Calculated properties

formula; case; functional; remark; electron-impact ionization rate coefficient (Maxwellian electrons, kT = 2 eV) [m³/s]; electron-impact ionization rate coefficient (Maxwellian electrons, kT = 3 eV) [m³/s]; electron-impact ionization rate coefficient (Maxwellian electrons, kT = 5 eV) [m³/s]; electron-impact ionization rate coefficient (Maxwellian electrons, kT = 10 eV) [m³/s]
gaseous CClBr3; name: tribromochloromethane; binary-encounter-Bethe (BEB) theory on Hartree-Fock orbitals with an ωB97M-V threshold; not checked against measurements; 3.6e-16; 3.3e-15; 2.3e-14; 1.2e-13
gaseous MoHF4; name: tetrafluorohydridomolybdenum; binary-encounter-Bethe (BEB) theory on Hartree-Fock orbitals with an ωB97M-V threshold; "not checked against measurements; Hartree-Fock's electronic state may differ from DFT's"; 3.1e-17; 3.6e-16; 3.6e-15; 2.9e-14
gaseous GaMe(SiMe3); name: methyl(trimethylsilyl)gallium; binary-encounter-Bethe (BEB) theory on Hartree-Fock orbitals with an ωB97M-V threshold; not checked against measurements; 1.3e-15; 6.6e-15; 3.2e-14; 1.4e-13
gaseous Ta(NtBu)H3; name: (tert-butylimido)trihydridotantalum; binary-encounter-Bethe (BEB) theory on Hartree-Fock orbitals with an ωB97M-V threshold; "not checked against measurements; Hartree-Fock's electronic state may differ from DFT's"; 4.4e-16; 3.7e-15; 2.5e-14; 1.3e-13
gaseous NbCl5(PH3); name: pentachloro(phosphine)niobium; binary-encounter-Bethe (BEB) theory on Hartree-Fock orbitals with an ωB97M-V threshold; "not checked against measurements; Hartree-Fock's electronic state may differ from DFT's"; 3.4e-16; 3.5e-15; 2.7e-14; 1.5e-13
gaseous HfF2Cl2; name: dichlorodifluorohafnium; binary-encounter-Bethe (BEB) theory on Hartree-Fock orbitals with an ωB97M-V threshold; "not checked against measurements; Hartree-Fock's electronic state may differ from DFT's"; 8.4e-17; 1.1e-15; 9.4e-15; 6e-14
gaseous MgH(NHMe); name: hydrido(methylamido)magnesium; binary-encounter-Bethe (BEB) theory on Hartree-Fock orbitals with an ωB97M-V threshold; not checked against measurements; 5.4e-16; 3.3e-15; 1.7e-14; 7.5e-14
gaseous Sr(OH); name: hydroxostrontium; binary-encounter-Bethe (BEB) theory on Hartree-Fock orbitals with an ωB97M-V threshold; not checked against measurements; 5.5e-15; 1.6e-14; 4.4e-14; 1.1e-13
gaseous AuCl(CNMe); name: chloro(methyl isocyanide)gold; binary-encounter-Bethe (BEB) theory on Hartree-Fock orbitals with an ωB97M-V threshold; "not checked against measurements; Hartree-Fock's electronic state may differ from DFT's"; 5.1e-16; 3.7e-15; 2.2e-14; 1.1e-13
gaseous Si(SiH3)Cl3; name: trichloro(silyl)silane; binary-encounter-Bethe (BEB) theory on Hartree-Fock orbitals with an ωB97M-V threshold; not checked against measurements; 2.3e-16; 2.4e-15; 1.9e-14; 1.1e-13
gaseous RhCl2(NH2); name: amidodichlororhodium; binary-encounter-Bethe (BEB) theory on Hartree-Fock orbitals with an ωB97M-V threshold; "not checked against measurements; Hartree-Fock's electronic state may differ from DFT's; a ground state's spin is unsure"; 3e-16; 2.5e-15; 1.7e-14; 9e-14
gaseous Ti(C5Me5)(OMe); name: methoxo(pentamethylcyclopentadienyl)titanium; binary-encounter-Bethe (BEB) theory on Hartree-Fock orbitals with an ωB97M-V threshold; "not checked against measurements; Hartree-Fock's electronic state may differ from DFT's"; 1.8e-15; 9.3e-15; 4.8e-14; 2.2e-13